Within r²SCAN+rVV10, orthorhombic KCaICl₂ (Cmcm) is found to have a magnetic moment of 0.00 μ_B/atom.
pyrite-type palladium diarsenide was studied in r2SCAN meta-GGA, where its magnetic moment equals 0.00 μ_B/atom.